{"formula": "GaN", "case": "(V_Ga + V_N) complex, charge +3, spin 3/2, about Cs symmetry, nucleus: Ga with 4 N at 1.94 to 1.95 Å, 3.51 Å from the atom with the most spin, mean of 2 alike", "xc": "DD-PBE0 on HSE06 geometries", "remark": "a state with opposed spins is lower; the ground state is unsure; the isotropic part lacks core polarization", "A_iso(⁶⁹Ga) [MHz]": -3.22, "Ga-69 dipolar hyperfine constant A_dip (A∥ = A_iso + 2A_dip) [MHz]": 0.20}
{"formula": "Ru (0001), bare", "case": "bis(ethylcyclopentadienyl)ruthenium adsorbed on a full inhibitor layer of pentanenitrile (bound by BuCN → C5H8N* + ½ H2; 2.5 per nm²), less one molecule per cell,, 1.57 nm² cell", "xc": "transition-state theory on rev-vdW-DF2//r2SCAN+rVV10", "remark": "not checked against measurements; with estimated vibrations", "activation energy of non-dissociative desorption at 250 °C (Arrhenius) [eV]": 1.01, "log10 of the first-order rate constant for molecular desorption in s⁻¹ at 150 °C": 6.4, "log10 of the first-order rate constant for molecular desorption in s⁻¹ at 250 °C": 8.8, "log10 of the first-order rate constant for molecular desorption in s⁻¹ at 350 °C": 10.3}
{"formula": "C:HfO2 in the antipolar Pbca phase, 12.5 cation% C", "case": "stress-free, one quasi-random Hf28C4O64 cell", "xc": "r2SCAN+rVV10", "volume/cation [Å^3]": 33.19}
{"formula": "amorphous InGaZnO4 (cooled at 3 K/ps)", "case": "In atom (with a share of the trapped electrons; neighbours O at 2.06, 2.11, 2.14 and 2.25 Å; nearest metal Ga at 2.77 Å; 1.98 Å from the defect) at an O vacancy (charge 0; the missing O was bonded to 2 In, 1 Ga and 1 Zn; nearest metals Ga at 1.5 Å, Zn at 1.8 Å, In at 2.0 Å, In at 2.5 Å and Zn at 3.3 Å)", "xc": "DFT (r2SCAN)", "remark": "not checked against measurements; a learned potential made the glass; with the core hole its sign may differ", "initial-state In 1s core-level binding energy shift relative to the In average in the defect-free film [eV]": 0.24, "initial-state In 1s core-level shift (CLS) from the same atom's binding energy in the pristine structure [eV]": 0.19}
{"formula": "pair of neutral Sc and Xe atoms in vacuum", "case": "lowest electronic state found, relative to the separate atoms", "xc": "scalar-relativistic ωB97M-V", "remark": "not checked against measurements", "interatomic potential at 3.25 Å [eV]": 0.208, "interatomic potential at 3.5 Å [eV]": 0.106, "interatomic potential at 3.75 Å [eV]": 0.042}
{"formula": "hydroxylated (0001) surface of α-Al2O3 with a bridging OH density of 15.3 nm⁻²", "case": "reaction O-SiMe3* + AlMe3 → O-AlMe2* + SiMe4 (inhibitor's displacement; following O-H* + SiMe3(NMe2) → O-SiMe3* + HNMe2; the grafted Si is bonded to one O of the surface), 1.37 nm² cell", "xc": "HSE06-D3(BJ)//r2SCAN+rVV10", "remark": "not checked against measurements; other bonds change too", "reaction energy from separated reactants to separated products [eV]": -1.10, "reaction energy from separated reactants to adsorbed products, before desorption [eV]": -1.69, "energy required to desorb the gaseous product [eV]": 0.59}
{"formula": "second transition state in the aqueous cleavage of the Si-N bond of Si(NHSiH3)3-NH2 (a cluster model of silicon nitride) by HF with HCl", "case": "3 further explicit waters, etchant at 1 mol/L, its parts already together, associative path; at this point: H transfer", "xc": "ωB97M-V/SMD//B3LYP-D4", "Wiberg bond order (WBO) of the silicon–nitrogen bond to the leaving group": 0.45, "IAO atomic charge at the Si centre [e]": 1.75, "IAO charge on the leaving N [e]": -0.77}
{"formula": "zinc-blende AlP", "sg": "F-43m", "case": "Cl on P's site", "xc": "r2SCAN with HSE06 band edges", "E_ZPL (hole capture, initial charge +1) [eV]": 1.81, "Franck–Condon shift for hole capture at charge +1 [eV]": 0.07, "full width at half maximum of the emission band at 300 K for hole capture at charge +1 [eV]": 0.14}
{"formula": "Hf0.5Zr0.5O2 in the polar orthorhombic (Pca2₁) phase with anion-site N (9.38%) and compensating vacancies on 4.69% of the O sites", "case": "stress-free, one quasi-random Hf16Zr16O55N6 cell", "xc": "DFT (LDA)", "remark": "not checked against measurements; the polar phase is strongly distorted; a more distorted form of the stress-free polar phase is lower", "bulk modulus K (VRH) [GPa]": 230, "G_VRH [GPa]": 93}
{"formula": "I atom adsorbed on the Rh(111) surface", "xc": "optB88-vdW//rev-vdW-DF2", "remark": "the same calculation in rev-vdW-DF2 missed its lab check", "adsorption energy E_ads (negative = bound) [eV]": -3.31, "formation energy w.r.t. HI(g) + H2(g) [eV]": -2.23}
{"formula": "bare W(110)", "case": "C atom (in C2H6N; bonded to 3 H and N; one of 2 alike) of the adsorbed product of the step SiMe3(NMe2) → SiMe3* + NMe2*, coverage 0.88 per nm²", "xc": "r2SCAN ΔSCF on r2SCAN+rVV10 geometries", "remark": "its lab check passed, but had no case like this; the product may have lower forms", "C 1s core-level binding energy (CLBE, Fermi-level reference, aligned to one measured peak) [eV]": 285.32}
{"formula": "O vacancy near the SiO2/4H-SiC(11-20) interface", "case": "1.7 Å into the amorphous SiO2 from interface 2, at a site bonded to 2 Si", "xc": "TASK", "remark": "one site in one model; shallow levels aren't counted; the defect moves or rebonds away from this site", "most stable defect charge state at the valence-band edge of 4H-SiC [e]": 2, "defect charge state with the Fermi level at the conduction band edge of 4H-SiC [e]": 0.00}
{"formula": "EtSH adsorbed on amorphous SiO2 with 4.1 Si-CH3 per nm²", "case": "coverage 0.69 per nm², intact", "xc": "r2SCAN+rVV10", "remark": "one small patch, and a learned potential made the glass", "Bader net charge on the adsorbed molecule or its fragments [e]": 0.03, "vacuum level shift ΔE_vac due to adsorption [eV]": 0.16}
{"formula": "gas-phase reaction SiEt4 → SiHEt3 + C2H4", "xc": "transition-state theory on PBE0-D3(BJ)", "remark": "not checked against measurements", "log10 k_uni (s⁻¹) in the high-pressure limit at 200 °C": -25.7, "log10 k_uni (s⁻¹) in the high-pressure limit at 300 °C": -18.7, "log10 k_uni (s⁻¹) in the high-pressure limit at 400 °C": -13.9}
{"formula": "WCl2Br → WClBr + Cl (gas phase)", "xc": "B2GP-PLYP-D3(BJ)//ωB97X-D3(BJ)", "remark": "not checked against measurements; a ground state's spin is unsure", "bond strength (BDE, 0 K) [eV]": 4.50}
{"formula": "bond scission in CH2* yielding CH* + H* on Si-terminated CoSi2(111) after adsorption of an additional 16.1 Si atoms nm⁻²", "case": "1.12 nm² cell", "xc": "rev-vdW-DF2", "remark": "not checked against measurements", "reaction energy for separately adsorbed reactants and products [eV]": 0.59}
{"formula": "Cu", "sg": "Fm-3m", "case": "brittle cleavage along a (100) sheet of Sn solutes occupying Cu lattice sites, 3.92 Sn per nm² or 1 per 4 primitive cells of the plane, neutral cell, cut between atomic planes 1.79 Å apart", "xc": "RPBE on rescaled r2SCAN geometries", "remark": "not checked against measurements", "change in work of separation per Sn solute atom vs. the undoped crystal, without surface relaxation [eV]": -0.87, "rigid-block cohesive strength estimated at the separation of maximum traction in r2SCAN [GPa]": 15.1, "relative shift of the maximum traction from the pure-crystal value, estimated at the opening of maximum traction in r2SCAN [%]": -17.5}
{"formula": "Si-doped t-ZrO2 (P42/nmc, 12.5% Si on cation sites)", "case": "stress-free, one quasi-random Zr28Si4O64 cell", "xc": "HSE06 on r2SCAN+rVV10 geometries", "remark": "not checked against measurements; the tetragonal cell is distorted, and is tetragonal only on average", "calculated band-gap energy (counting any defect levels) [eV]": 5.59}
{"formula": "regular Ge-O bond near the interface of GeO2 on Ge(001)", "case": "1.4 Å into the amorphous GeO2 from interface 1, total charge 0, reaction: Ge-O + HF → Ge-F + H-O", "xc": "DFT (r2SCAN)", "remark": "one path at one site in one model; may include a change elsewhere in the stack; the bonds that change differ from those named; more than one step, with one saddle converged; not checked against measurements", "barrier height for the reverse reaction [eV]": 0.56}
{"formula": "3C-SiC", "sg": "F-43m", "case": "Fe_C, charge +2, 2 unpaired electrons, Fe relaxed off the site, like an interstitial beside a vacancy, no free-carrier scattering", "xc": "r2SCAN + T-matrix and Boltzmann transport", "remark": "this method missed its lab check on dopants that give free carriers; the defect's scattering is probably a little low; leaves out scattering by the defect's spin or reorientation; may not be converged in the phonon mesh; rough, as it's largely extrapolated to long waves", "phonon thermal conductivity at 300 K and a defect density of 1 × 10²¹ cm⁻³ [W/m·K]": 79.3}
{"formula": "gas-phase reaction TeCl(OSiMe3) → TeCl + OSiMe3", "xc": "PBE0-D3(BJ)", "remark": "not checked against measurements; spin-orbit coupling is treated only roughly", "BDE at 298 K [kJ mol⁻¹]": 267.2, "reaction entropy ΔSr (298 K, 1 bar) [J/(mol K)]": 161}
{"formula": "superlattice of alternating (110) layers of perovskite SrTiO3 and BaTiO3", "case": "3 and 1 cation planes in turn, stress-free, space group Pm, pseudocubic axes a ≤ b", "xc": "DFT-PBEsol", "remark": "not checked against measurements; its symmetry isn't settled", "a [Å]": 3.921, "b lattice parameter [Å]": 3.921, "cell parameter along the c axis [Å]": 3.911, "formula-unit volume [Å^3]": 60.13, "mean metal–anion–metal bridging angle between octahedra [°]": 174.7, "largest cell-angle deviation Δθ_max from 90° [°]": 0.1}
{"formula": "non-crystalline In–Ga–Zn oxide with [In]:[Ga]:[Zn] = 1:1:2", "case": "O atom (neighbours Zn at 1.95 Å (which has 5 O), Zn at 1.96 Å (4 O), Zn at 2.07 Å (4 O), In at 2.20 Å (4 O); 3.38 Å from the defect) at an O vacancy (charge 0; the missing O was bonded to 2 In and 2 Zn; nearest metals Zn at 1.7 Å, In at 1.7 Å, In at 2.3 Å, Zn at 3.0 Å and Ga at 3.5 Å), 1 eV broadening, energy scale calibrated to ZnO's measured peak", "xc": "LAK with a full core hole on r2SCAN geometries", "remark": "such values missed their lab check; a learned potential made the glass; the structure isn't a minimum in HSE06", "E_onset (O K-edge, σ = 0.25 Mb) [eV]": 531.92, "E_centroid (O K-edge XAS, 528–548 eV) [eV]": 538.59, "energy of the 1st of 3 peaks in the oxygen K-edge X-ray absorption spectrum [eV]": 534.7, "O K-edge XAS peak position (peak 2 of 3) [eV]": 538.3, "photon energy at the 3rd of 3 O K-edge absorption maxima [eV]": 545.4}
{"formula": "ferroelectric LiTaO3", "sg": "R3c", "case": "Mo on Ta's site, with the pure elements as reservoirs", "xc": "r2SCAN with HSE06 band edges", "remark": "not checked against measurements", "formation energy (EF = Eg/2) [eV]": 3.32, "most stable charge state with the Fermi level at midgap [e]": 1}